{"formula": "bare TiN(100) surface", "case": "Hf atom (bonded to 3 N and 5 C, and to N of the surface) of intact adsorbed HfCp(NMe2)3, at a coverage of 0.86/nm²", "xc": "r2SCAN+rVV10", "shortest bond length Hf-N [Å]": 2.16, "longest bond length Hf-N [Å]": 2.29, "shortest bond length Hf-C [Å]": 2.60, "longest bond length Hf-C [Å]": 2.70, "bond length Hf-N (to the surface) [Å]": 2.31, "height above the adsorbate-free surface's top heavy atom [Å]": 2.6}